According to HSE06 on r2SCAN geometries, an O atom (bonded to 3 In at 2.02 to 2.10 Å) in amorphous InGaZnO4 of low density (5.24 g/cm³) (defect-free, quenched sample 4) (remark: such values missed their lab check; a learned potential made the glass) has a ¹⁷O quadrupole coupling constant (C_Q) of 5.04 MHz.